First-principles data

[HSE] rhombohedral VNi (space group R-3m) (remark: doubtful: it includes the strain energy of another functional's geometry): ΔE relative to the CsCl-type structure = 325.1 meV/atom